At the r²SCAN level, N(O)-V(O) in monoclinic gallium oxide (on the O site with 3 Ga neighbours at a mean 1.91 Å and the O site with 4 Ga neighbours at a mean 2.01 Å, net spin 0 μB at charge +1 and 1 μB at charge 0, in a metastable form at charge +1) (remark: one charge is never the lowest (negative U); such values missed their lab check) shows an E_rel (q = +1, from the q = 0 geometry) of 1.70 eV.
According to r²SCAN, H(i)-O(i) in m-hafnium oxide (net spin 1 μB at charge -2 and 0 μB at charge -3, in a metastable form at charge -3) (remark: one charge is never the lowest (negative U); the pair isn't bound at some charges; from an extrapolated curve; such values missed their lab check) has an E_rel (q = -3, from the q = -2 geometry) of 3.80 eV.
According to DD-r2SCAN, C(Si)-V(Si) in 4H-silicon carbide (on the hexagonal site of Si and the hexagonal site of Si, net spin 1 μB at charge +1 and 0 μB at charge 0) (remark: the same atoms are lower as another defect; may be a broken-symmetry spin state; the spin is unsure; such values missed their lab check) has an E_rel (q = +1, from the q = 0 geometry) of 0.43 eV, a Huang–Rhys S of the final charge state +1 after a vertical transition at the geometry of charge state 0 of 12, an effective phonon frequency ħΩ for charge state +1 in the +1/0 configuration coordinate diagram of 31 meV, an E_rel (q = 0, from the q = +1 geometry) of 1.00 eV, a Huang–Rhys S of the final charge state 0 after a vertical transition at the geometry of charge state +1 of 15 and an effective phonon frequency ħΩ for charge state 0 in the +1/0 configuration coordinate diagram of 65 meV.